{"compound": "Sr5Ir2Zn5", "space_group": "C2/m", "method": "r2SCAN", "ε1 at 633 nm": -2.4, "imaginary part of the dielectric constant at a wavelength of 633 nm": 12}
{"compound": "B2 ScRh", "space_group": "Pm-3m", "method": "r2SCAN", "ε1 at 633 nm": -6.8, "imaginary part of the dielectric constant at a wavelength of 633 nm": 11}